| Crystal | Space group | Method | log10 of the free hole concentration in cm⁻³ at room temperature |
|---|---|---|---|
| MgCdSeS | P3m1 | py-sc-fermi, on r²SCAN's energies with HSE06's band edges | 3.7 |